formula  space group  functional  remark  result
RbZnSeH  R-3m  GGA-PBEsol  -  me* 0.18 m₀
In₂Al₃N₅  C2/m  GW (G0W0 from r2SCAN)  -  theoretical Eg 3.18 eV
scandium disilicide  Cmcm  GGA-PBEsol  -  formation energy per atom -0.63 eV atom⁻¹
BaSbO₃  C2/m  GGA-PBEsol  doubtful  hole conductivity effective mass (directional harmonic mean) 0.621 m₀